formula  theory  remark  intrinsic activation energy of the surface step, from the adsorbed reactant [eV]
surface reaction CCHCHCC_ads → CHCHC_ads + C2_ads over Ru(10-15)  rev-vdW-DF2  this method missed its lab check  0.94